First-principles data

compound; symmetry; functional; mean atomic volume [Å³/atom]
L21 GaNbNi2; -; r2SCAN meta-GGA; 13.1
tetragonal Mo2Sr3O5I2; I4/mmm, no. 139; r2SCAN meta-GGA; 19.8